At the r2SCAN+rVV10 level, a surface Ru atom (bonded to 9 Ru, and to O of the adsorbate; 0.1 Å above the adsorbate-free surface's top heavy atom) beside intact adsorbed acetic acid on bare Ru(0001) (coverage 0.99 per nm²) shows a shortest Ru–Ru bond length of 2.61 angstrom, a longest Ru–Ru bond of 2.73 angstrom and a distance from surface Ru to the bonded O atom of the adsorbate of 2.15 angstrom.